| Crystal | Case | Method | Remark | Result |
|---|---|---|---|---|
| (11-20)-cut slab of B4 (wurtzite, P63mc) AlN with 5 cationic layers and vacuum on both sides | bare | r²SCAN+rVV10 | not checked against measurements | mean cation–anion bond length in cation layer 1 (numbered from the surface, average of the two faces) 1.807 Å; mean cation–anion bond length in cation layer 2 (numbered from the surface, average of the two faces) 1.883 Å; mean cation–anion bond length in cation layer 3 (numbered from the surface, average of the two faces) 1.899 Å |
| unsupported 8-cation-layer Hf0.5Zr0.5O2 (110) slab cleaved from the tetragonal P42/nmc phase | indexed on a 3.6 × 3.6 × 5.2 Å cell, Hf and Zr in alternate planes, with 2 × (O replaced by 2 F) on each face per 26 Å² cell | r²SCAN+rVV10 | not checked against measurements; it may have no barrier to the lower form; only metastable | average bond length d_avg in cation layer 1 counted from the side where the vacuum level is higher 2.095 Å; average bond length d_avg in cation layer 2 counted from the side where the vacuum level is higher 2.138 Å; average bond length d_avg in cation layer 3 counted from the side where the vacuum level is higher 2.130 Å; average bond length d_avg in cation layer 4 counted from the side where the vacuum level is higher 2.131 Å; average bond length d_avg in cation layer 5 counted from the side where the vacuum level is higher 2.150 Å; average bond length d_avg in cation layer 6 counted from the side where the vacuum level is higher 2.150 Å |
| vacuum-separated ZrO2 (011) slab containing 8 cation layers and constructed from the monoclinic structure (space group P21/c) | with 1 × (O replaced by 2 F) on each face per 38 Å² cell | r²SCAN+rVV10 | not checked against measurements | mean cation–anion bond length in cation layer 1 (numbered from the surface, average of the two faces) 2.087 Å; mean cation–anion bond length in cation layer 2 (numbered from the surface, average of the two faces) 2.138 Å; mean cation–anion bond length in cation layer 3 (numbered from the surface, average of the two faces) 2.139 Å; mean cation–anion bond length in cation layer 4 (numbered from the surface, average of the two faces) 2.140 Å |
| Pca2_1 HfO2 (111) slab in vacuum (5 cation layers) | polar axis c, with 2 H2O taken up on each face per 45 Å² cell | r²SCAN+rVV10 | not checked against measurements | average bond length in cation layer 1 from the positive polar surface 2.102 Å; average bond length in cation layer 2 from the positive polar surface 2.114 Å; average bond length in cation layer 3 from the positive polar surface 2.119 Å; average bond length in cation layer 4 from the positive polar surface 2.121 Å; average bond length in cation layer 5 from the positive polar surface 2.119 Å |